Calculated properties

According to r2SCAN, Zn2TeSe (space group I-42d) has a formation energy of -0.69 eV per atom. According to r2SCAN, monoclinic Cs3AcF6 (space group P2_1/c) has a formation energy of -3.52 eV per atom. According to r2SCAN, orthorhombic In2SnO5 (space group Pnnm) has a formation energy of -1.70 eV per atom. At the r2SCAN+rVV10 level, orthorhombic NbTe3 (space group Cmcm) shows a formation energy of -0.42 eV per atom. At the r2SCAN level, rhombohedral Zn3BeS4 (space group R3m) shows a formation energy of -1.01 eV per atom. According to r2SCAN, orthorhombic ZrAs2 (space group Pnma) has a formation energy of -0.96 eV per atom. At the r2SCAN+rVV10 level, cubic Cu6VWSe8 (space group F-43m) shows a formation energy of -0.41 eV per atom. According to r2SCAN, tetragonal SrLaAlO4 (space group I4mm) has a formation energy of -3.44 eV per atom. At the r2SCAN+rVV10 level, Sc6Mg5Hg (space group Cmmm) shows a formation energy of -0.12 eV per atom. According to r2SCAN, orthorhombic Ni3B (space group Pnma) has a formation energy of -0.24 eV per atom. When it is measured, the formation enthalpy is -88.9 kJ/mol (orthorhombic, 298 K). At the r2SCAN+rVV10 level, 2H-MoSe2 (space group P63/mmc) shows a formation energy of -0.76 eV per atom. In the lab, it shows a formation enthalpy of -234.4 kJ/mol (298 K, fluorine combustion calorimetry). At the r2SCAN level, tetragonal Y2MgGe2 (space group P4/mbm) shows a formation energy of -0.88 eV per atom.